Simulation summary

Within r2SCAN meta-GGA, PdCoSi4 in P4/mmm (+2.25% biaxial strain in the (001) plane) is found to have an average volume per atom of 14.2 A^3/atom.
Within PBE+U, monoclinic VNi3AsO8 in C2/m is found to have an average volume per atom of 11.0 A^3/atom.
tetragonal SnZr2HfS8 in I-4 (under 4 GPa pressure) was studied in GGA-PBEsol, where its average volume per atom equals 19.5 A^3/atom.
Within HSE06 hybrid DFT, monoclinic Al2InSc2N5 in C2/c (remark: doubtful: it includes the strain energy of another functional's geometry) is found to have a relative energy vs. the Imm2 ordering with 37% heteroatomic pairs of 4.236 meV atom⁻¹.